Calculated properties

When AlIBr2 (Cm) (temperature: 300, carriers: holes, doping: 19) is calculated with phonons at Γ and the response to a field (r2SCAN+rVV10), the low-frequency dielectric constant used as input to AMSET is 6.9 and the ħω_po is 37 meV.
When MoNbIn4S4 (P-6m2, #187) is calculated with r2SCAN, from the Fermi surface, the mean intraband plasma frequency is 5.55 eV.
We ran GGA-PBEsol on Zn4NaN3 (R-3m, #166) (carriers: holes, per-atom: 0.1) and found that its superconducting transition temperature at a doping of 0.1 holes per atom is 0.0 K, its anisotropic Tc at a doping of 0.1 holes per atom is 0.0 K, its electron-phonon coupling strength at a hole concentration of 0.1 per atom is 0.29 and its ω_log at 0.1 holes/atom is 17.6 meV.
We ran r²SCAN on CdAg2Cs2 (Immm, #71) and found that its net spin moment is 0.00 μB per atom.
We ran GGA-PBEsol on Al4Ni2LaSi (Immm, #71) and found that its atomic volume is 16.3 Å³ per atom.
When ordered W0.5Mo0.5O3 (R3, #146) is calculated with r2SCAN+rVV10 (remark: without LO-TO splitting), the highest phonon wavenumber at q = 0 (without LO–TO splitting) is 1038 cm⁻¹.
We ran r²SCAN on Be2B2O3 (I4_1/amd, #141) and found that its net spin moment is 0.00 μB per atom.
When LiPHF5 (P1, #1) (gap: G0W0) is calculated with the Bethe-Salpeter equation (on r2SCAN's bands), the BSE binding energy of the lowest singlet exciton is 3.025 eV, the first bright exciton energy above S1 is 0.000 meV, the energy spacing from the lowest singlet exciton (S1) to the first nondark one is 0.000 meV, the first bright exciton's total oscillator strength is 3.06 per nm³, the f_osc (first bright exciton, optimal polarization) is 9.2 per nm³ and the singlet–triplet energy gap ΔEST is 1052.1 meV.